Computed values

Cs2Ga3 in I4/mmm, no. 139 was studied in BEEF-vdW (remark: doubtful: it includes the strain energy of another functional's geometry), where its E_f equals -0.13 eV per atom.
Within DFT (PBEsol), the (11-20) surface of Hf2Ta2CN3 in P-3m1 (7.7 Å film) is found to have a work function of 4.20 eV.